Calculated properties

Calculations on the (310) face of antiperovskite PdFe₃N with r²SCAN yield a surface energy of 1.92 J/m2.
With PBEsol, we obtain for the (103) face of PtIr₂Ni₂ [#139] (no spin) a surface energy of 2.65 J/m2.
With r²SCAN, we obtain for the (101) face of beta-cristobalite-type GeO₂ [#122] (remark: may be polar) a surface energy of 2.05 J/m2.
With r²SCAN, we obtain for the (110) face of BiZn₂Sb₃ [#14] a surface energy of 0.29 J/m2.
Calculations on the (310) surface of MgPt2Be2 [P4/mbm] with r²SCAN yield a surface energy of 1.68 J/m2.
Calculations on the (011̄8) face of ordered In₀.₅Ga₀.₅S [#160] with r²SCAN (remark: may be polar) yield a surface energy of 0.46 J/m2.
Calculations on the (0001) face of 1T-MoS₂ with r²SCAN+rVV10 yield a surface energy of 0.22 J/m2.
With r²SCAN, we obtain for the (001) face of CuPtNiFe [#47] a surface energy of 2.12 J/m2.
Calculations on the (11̄0) face of Al₄Ga₂Ru₉Fe₂Ta [#2] with r²SCAN yield a surface energy of 2.62 J/m2.
With r²SCAN, we obtain for the (010) face of Pt₃Ta [#59] a surface energy of 2.00 J/m2.
With r²SCAN, we obtain for the (10-1) surface of Cs2RbGaOS2 [P21/c] a surface energy of 0.22 J/m2.
With r²SCAN+rVV10, we obtain for the (110) face of Ga₂CdSiAs₄ [#121] a surface energy of 0.81 J/m2.